Calculated properties

| crystal | space group | method | remark | bulk-to-shear modulus ratio | speed of sound (longitudinal) [km/s] | shear sound velocity [km/s] | mean sound speed [km/s] | Debye temperature [K] | minimum lattice thermal conductivity [W/(m K)] |
|---|---|---|---|---|---|---|---|---|---|
| Y<sub>5</sub>Al<sub>4</sub> intermetallic | #12 | r2SCAN | metallic, and in good metals electrons carry most of the heat | 1.63 | 5.31 | 3.08 | 3.42 | 343 | 0.72 |
| strontium gallium hydride SrGaH<sub>5</sub> | #62 | r2SCAN | - | 1.64 | 4.01 | 2.33 | 2.58 | 331 | 0.89 |
| CeVOTe<sub>2</sub> | #12 | r2SCAN | metallic, and in good metals electrons carry most of the heat | 1.88 | 4.01 | 2.24 | 2.49 | 262 | 0.59 |
| gamma-TiH | #131 | r2SCAN | metallic, and in good metals electrons carry most of the heat | 3.11 | 6.91 | 3.28 | 3.69 | 511 | 1.6 |
| C<sub>14</sub>H<sub>18</sub>N<sub>12</sub>NiO<sub>8</sub> | #2 | r2SCAN+rVV10 | - | 2.27 | 3.75 | 1.98 | 2.21 | 311 | 0.96 |
| MoNi<sub>6</sub>Au intermetallic | #123 | r2SCAN | metallic, and in good metals electrons carry most of the heat | 2.38 | 5.54 | 2.88 | 3.22 | 420 | 1.2 |
| Zr<sub>6</sub>MnCu intermetallic | #139 | r2SCAN | metallic, and in good metals electrons carry most of the heat | 2.49 | 4.66 | 2.39 | 2.67 | 291 | 0.70 |
| La<sub>2</sub>Mg<sub>2</sub>Al<sub>15</sub> intermetallic | #166 | r2SCAN | metallic, and in good metals electrons carry most of the heat | 2.18 | 6.01 | 3.20 | 3.58 | 400 | 0.97 |
| Cr<sub>2</sub>Ti<sub>3</sub>Sb(PO<sub>4</sub>)<sub>6</sub> | #1 | r2SCAN+U | - | 2.09 | 6.40 | 3.46 | 3.86 | 491 | 1.4 |
| hafnium titanium nitride HfTiN | #31 | r2SCAN | metallic, and in good metals electrons carry most of the heat | 1.75 | 6.08 | 3.46 | 3.84 | 477 | 1.3 |
| TaCuSn<sub>2</sub> intermetallic | #129 | r2SCAN | metallic, and in good metals electrons carry most of the heat | 2.86 | 4.14 | 2.02 | 2.27 | 255 | 0.65 |
| hafnium nickel aluminum nitride Hf<sub>3</sub>NiAl<sub>2</sub>N | #227 | r2SCAN | metallic, and in good metals electrons carry most of the heat | 1.37 | 5.73 | 3.48 | 3.85 | 465 | 1.2 |
| C<sub>8</sub>H<sub>21</sub>NO<sub>4</sub>S | #2 | r2SCAN+rVV10 | - | 1.91 | 3.76 | 2.09 | 2.33 | 347 | 1.1 |
| Ca6Se5S | C2/m | r2SCAN+rVV10 | - | 1.44 | 5.39 | 3.24 | 3.58 | 363 | 0.77 |
| Zr<sub>6</sub>NiAl<sub>2</sub> intermetallic | #189 | r2SCAN | metallic, and in good metals electrons carry most of the heat | 1.95 | 5.54 | 3.06 | 3.41 | 372 | 0.87 |
| C<sub>9</sub>H<sub>9</sub>Br<sub>3</sub> | #2 | r2SCAN+rVV10 | - | 2.33 | 2.86 | 1.49 | 1.67 | 220 | 0.64 |
| BaSrCaFeO<sub>6</sub> | #216 | r2SCAN+U | metallic, and in good metals electrons carry most of the heat | 2.18 | 6.15 | 3.28 | 3.67 | 458 | 1.2 |
| Y<sub>4</sub>C<sub>2</sub>TeSe | #187 | r2SCAN | metallic, and in good metals electrons carry most of the heat | 1.49 | 5.68 | 3.38 | 3.74 | 401 | 0.90 |
| indium aluminum oxide InAlO<sub>3</sub> | #62 | r2SCAN | - | 1.86 | 7.66 | 4.28 | 4.77 | 663 | 2.0 |
| LBO (LiB<sub>3</sub>O<sub>5</sub>) | - | r2SCAN | - | 1.79 | 7.88 | 4.46 | 4.95 | 712 | 2.2 |
| Ni<sub>4</sub>Cu<sub>4</sub>Ga intermetallic | #139 | r2SCAN | metallic, and in good metals electrons carry most of the heat | 2.41 | 5.50 | 2.84 | 3.18 | 423 | 1.2 |
| SmBi<sub>2</sub>O<sub>4</sub>I | #123 | r2SCAN | - | 1.79 | 3.85 | 2.18 | 2.42 | 271 | 0.64 |
| potassium gallium bromide KGaBr<sub>4</sub> | #161 | r2SCAN+rVV10 | - | 3.49 | 2.08 | 0.95 | 1.07 | 99 | 0.21 |
| ScCoGa<sub>4</sub> intermetallic | #63 | r2SCAN | metallic, and in good metals electrons carry most of the heat | 2.25 | 5.01 | 2.65 | 2.96 | 352 | 0.92 |